| formula | system | method | remark | intrinsic coercive field from the path's steepest slope (forward) [MV/cm] | intrinsic coercive field from the path's steepest slope (backward) [MV/cm] |
|---|---|---|---|---|---|
| wurtzite-type Al0.75Sc0.25N doped with zinc on 2.08% of the cation sites and oxygen on 2.08% of the anion sites | stress-free, one quasi-random Al35Sc12ZnN47O cell, uniform polarization reversal through the layered hexagonal structure | LDA | the same calculation in r2SCAN+rVV10 missed its lab check; real films switch at far lower fields | 13.5 | 13.1 |